* Sr3Ga2SnPb in Imm2, using the Sr3Ga2SnGe cell parameters: r2SCAN+SOC calculated E_g 0.0 eV